Simulation summary

wurtzite GaN (space group P63mc), Be on Ga's site next to Mg on Ga's site, charge -1, spin 1/2, about C1 symmetry, nucleus: Ga with 4 N at 1.94 to 1.96 Å, 3.43 Å from the atom with the most spin by DD-PBE0 on HSE06 geometries (remark: the isotropic part lacks core polarization) -> Fermi contact term for ⁶⁹Ga -21.7 MHz, axial hyperfine coupling constant b of ⁶⁹Ga (with A∥ = a + 2b) 0.58 MHz